According to transition-state theory on HSE06-D3(BJ)//r2SCAN+rVV10 (no better than guessing on published processes), the initial uptake of MoO2Cl2 with no inhibitor on (100)-oriented Ge substrate (2×1, every dimer atom bonded to one H) relative to an amorphous HfO2 substrate (6.7 OH/nm²) (precursor at 10 Pa) (remark: r2SCAN+rVV10 missed its lab check on sticking probabilities; first steps on ideal surfaces, not a film's selectivity; one patch of a glass that a learned potential made; the limits are for a further step that takes 1 s or no time; this approach missed its lab check on selectivity) has a lower bound on log10 of the ratio of the uptake rate on H-terminated Ge to that on HfO2 at 250 °C of -8.0, a lower bound on log10 of the ratio of the uptake rate on H-terminated Ge to that on HfO2 at 400 °C of -7.0, an upper limit on the base-10 logarithm of the ratio of precursor uptake rates on hydrogen-passivated germanium versus HfO2 at 250 °C of -6.3 and an upper limit on the base-10 logarithm of the ratio of precursor uptake rates on hydrogen-passivated germanium versus HfO2 at 400 °C of -5.8.